Calculated properties

At the HSE level, a Cr-on-Ce substitution (Cr_{Ce}) in cubic CeO2 (remark: this charge state isn't settled) shows a nearest-neighbour Cr–O distance, charge state +2 of 1.64 Å, a distance of the Cr atom from the lattice site, charge +2 of 0.00 Å, a nearest-neighbour Cr–O distance, charge state 0 of 1.77 Å, a distance of the Cr atom from the lattice site, charge 0 of 0.76 Å, a nearest-neighbour Cr–O distance, charge state -2 of 1.76 Å and a distance of the Cr atom from the lattice site, charge -2 of 0.75 Å.
At the HSE level, Cr on Si's site in ZrSiO4 (I41/amd) shows a nearest-neighbour Cr–O distance, charge state -1 of 1.81 Å, a distance of the Cr atom from the lattice site, charge -1 of 0.00 Å, a nearest-neighbour Cr–O distance, charge state -2 of 1.90 Å and a distance of the Cr atom from the lattice site, charge -2 of 0.00 Å.